First-principles data

Crystal & Symmetry & System & Theory & Remark & Result \\
\hline
monoclinic HfO2 & - & oxygen-site nitrogen (NO), oxygen site having 3 hafnium neighbours, mean distance 2.08 Å, excess of spin-up over spin-down worth 1 μB at charge +2 and 0 μB at charge +1, charge +1 relaxed to a metastable form & DFT-HSE06 & it has rearranged away from the named sites; one charge is never the lowest (negative U); such energies were too low in their lab check & Eem for electron capture at q = +2 (vertical, if radiative) 2.32 eV; vertical photoionisation energy for electron release from charge state +1 5.37 eV \\
baddeleyite (ZrO2) & - & zirconium-site rhodium (RhZr), net spin moment: 1 μB for charge -4, 0 μB for charge -5, metastable defect configuration for charge -4 & DFT-r2SCAN & one charge is never the lowest (negative U); it has rearranged away from the named sites; a lower electronic state was found; the host also self-traps holes; such energies were too low in their lab check & vertical optical emission energy, defect to valence band, charge -5 before capture 2.66 eV \\
alpha-Al2O3 & - & aluminum-site antimony (SbAl), total spin moment of 1 μB in the -1 charge state and 0 μB in the -2 charge state & HISS & such values missed their lab check & Eem for electron capture at q = -1 (vertical, if radiative) 0.24 eV; vertical photoionisation energy for electron release from charge state -2 3.50 eV; vertical optical emission energy, defect to valence band, charge -2 before capture 5.94 eV; vertical hole photoionization energy of the defect in charge state -1 9.21 eV \\
Si-I & - & substitutional zinc (ZnSi), total spin moment of 1 μB in the -1 charge state and 0 μB in the -2 charge state & DD-r²SCAN & this level is far from its measurements; such values missed their lab check & Eem for electron capture at q = -1 (vertical, if radiative) 0.37 eV; vertical photoionisation energy for electron release from charge state -2 0.62 eV; vertical optical emission energy, defect to valence band, charge -2 before capture 0.53 eV; vertical hole photoionization energy of the defect in charge state -1 0.78 eV \\
β-Si3N4 & P63/m & Mg on Si's site next to a vacancy of N, on the N site with 3 Si neighbours at a mean 1.73 Å, net spin 1 μB at charge 0 and 0 μB at charge -1 & DFT-r2SCAN & one charge is never the lowest (negative U); such energies were too low in their lab check & Eem for electron capture at q = 0 (vertical, if radiative) 3.07 eV; vertical hole photoionization energy of the defect in charge state 0 1.92 eV \\
low quartz (SiO2) & - & interstitial iridium atom (Ir_i), total spin moment of 1 μB in the 0 charge state and 0 μB in the -1 charge state & DD-r²SCAN & such values missed their lab check & Eem for electron capture at q = 0 (vertical, if radiative) 1.97 eV; vertical photoionisation energy for electron release from charge state -1 4.64 eV; vertical optical emission energy, defect to valence band, charge -1 before capture 5.94 eV; vertical hole photoionization energy of the defect in charge state 0 8.61 eV \\
4H-SiC & P63mc & interstitial tungsten atom (W_i), total spin moment of 0 μB in the +2 charge state and 1 μB in the +1 charge state & DD-r²SCAN & such values missed their lab check & Eem for electron capture at q = +2 (vertical, if radiative) 1.73 eV; vertical photoionisation energy for electron release from charge state +1 2.62 eV; vertical optical emission energy, defect to valence band, charge +1 before capture 0.88 eV; vertical hole photoionization energy of the defect in charge state +2 1.77 eV \\